DFT results

Within r2SCAN on r2SCAN+rVV10 geometries, a free-standing (100) film of 6 cation layers cut from polar orthorhombic (Pca21) Hf0.5Zr0.5O2 (polar axis c, Hf and Zr in alternate planes, 1×2 cell, bare, doped with 1 Si for Hf per 51 Å² cell, dopants in the outermost cation layer at the face with the lower vacuum level before doping) (remark: the same calculation in r2SCAN+rVV10 missed its lab check; the doped film is only metastable; includes the doped film's leaving its phase with the dopants in the middle) is found to have a segregation energy from the film's middle (negative if favorable) of -0.236 eV per Si.